DFT results

We ran DFT-r2SCAN on magnesium-site niobium (NbMg) in AlB2-type MgB2 (25% Nb doping) and found that its near-Fermi-level density of states (DOS, window half-width ≈ 0.4 eV) is 0.263 states/eV per atom. We ran GFN1-xTB (tight binding) on Ge5Si2C (space group Cm) and found that its near-Fermi-level density of states (DOS, window half-width ≈ 0.4 eV) is 0.102 states/eV per atom. We ran DFT-PBEsol on Li substituting for Hf (13-fold site) in Hf5Te4 (space group I4/m) (1 in 15) and found that its near-Fermi-level density of states (DOS, window half-width ≈ 0.4 eV) is 0.594 states/eV per atom. We ran r2SCAN+SOC on a neutral missing ruthenium atom (VRu) in GaRu2P (space group P4/mmm, no. 123) (32 atoms/cell) (remark: doubtful: the average over energy may be far from the value at the Fermi level itself, and can even change the other way) and found that its near-Fermi-level density of states (DOS, window half-width ≈ 0.4 eV) is 0.296 states/eV per atom. We ran SOGGA11 on calcium-site strontium (SrCa) in Cu4YCa2Ge4 (space group C2/m, no. 12) (site fraction 1/6) and found that its near-Fermi-level density of states (DOS, window half-width ≈ 0.4 eV) is 0.419 states/eV per atom. When oxygen-site sulfur (SO) in GaSc3O (space group Pm-3m, no. 221) (site fraction 1/7) is calculated with r2SCAN+D3(BJ), the near-Fermi-level density of states (DOS, window half-width ≈ 0.4 eV) is 0.644 states/eV per atom. We ran r2SCAN+D3(BJ)-ATM on Al16Ir2TiHf3 (space group I4mm, no. 107) and found that its near-Fermi-level density of states (DOS, window half-width ≈ 0.4 eV) is 0.361 states/eV per atom and its ΔH_mix relative to Hf2IrAl8 (P4/mmm) and Ti2IrAl8 (P4/mmm) is 2.126 meV per atom. When a neutral missing hafnium atom (VHf) in ZnIr2Hf (space group Fm-3m, no. 225) (32 atoms/cell) is calculated with r2SCAN+SOC (remark: doubtful), the near-Fermi-level density of states (DOS, window half-width ≈ 0.4 eV) is 0.306 states/eV per atom. We ran HISS on calcium-site bismuth (BiCa) in HfY2CaAs4 (space group P2/m, no. 10) (site fraction 1/4) and found that its near-Fermi-level density of states (DOS, window half-width ≈ 0.4 eV) is 0.095 states/eV per atom. When BiIrSc (space group F-43m, no. 216) is calculated with DFT-HSE06, the near-Fermi-level density of states (DOS, window half-width ≈ 0.4 eV) is 0.605 states/eV per atom. We ran optB86b-vdW on a neutral zirconium-on-molybdenum antisite (ZrMo) in MoZrSeTe3 (space group P3m1, no. 156) (24 atoms/cell) and found that its near-Fermi-level density of states (DOS, window half-width ≈ 0.4 eV) is 0.644 states/eV per atom. We ran r2SCAN-L on carbon-site phosphorus (PC) (site 1 of 6) in NbHf4TiC6 (space group P3m1, no. 156) (site fraction 1/24) (remark: doubtful) and found that its near-Fermi-level density of states (DOS, window half-width ≈ 0.4 eV) is 0.196 states/eV per atom.